AlB2-type tantalum diboride, compare: mixture; LDA against the same mixture; ΔE_LDA vs. competing-phase mixture 29 meV per atom
SnThF6 [P3], compare: mixture; LDA against the same mixture; ΔE_LDA vs. competing-phase mixture 21 meV per atom
Cu2Li4Na3Cl11 [P-1], compare: mixture; LDA against the same mixture; ΔE_LDA vs. competing-phase mixture 49 meV per atom
Pb3CaSe4 [Pm-3m], compare: mixture; LDA against the same mixture; ΔE_LDA vs. competing-phase mixture 12 meV per atom
Ta4TiN5 [P63/mmc], compare: mixture; LDA against the same mixture; ΔE_LDA vs. competing-phase mixture 18 meV per atom
PtBaRa2Po2 [P-3m1], compare: mixture; LDA against the same mixture; ΔE_LDA vs. competing-phase mixture 101 meV per atom
Co3HfB2 [P6/mmm], compare: mixture; LDA against the same mixture; ΔE_LDA vs. competing-phase mixture -138 meV per atom